crystal, system, method, remark, relative energy ΔE with respect to the lowest-energy configuration of site symmetry 3m [eV], average Te nearest-neighbor distance [angstrom], displacement of the Te atom from its ideal lattice site [angstrom], mag. moment/dopant [μB]
cubic diamond (Fd-3m) with 1.56% substitution of C by Te (dopant density 2.8×10²¹ cm⁻³), "periodic array of neutral dopants, at the undoped r2SCAN lattice, second-lowest competing form, site symmetry -43m", r²SCAN, not checked against measurements, 0.28, 1.912, 0.00, 0.94